Calculated properties

formula  case  functional  d_avg of the bonds involved in the stretching mode [Å]
α-cristobalite SiO2(101) surface with 4.9 single silanol groups per nm²  band of the Si-O stretch of OH bonded to Si (mixed with the bend of OH bonded to Si; motion of the slab's own bonds; 5 modes per cell) at the reacting site before the step O-H* + Ru(EtCp)(dmpd) → O-Ru(EtCp)* + Hdmpd (dmpd = 2,4-dimethylpentadienyl), 1.6 nm² cell  rev-vdW-DF2  1.644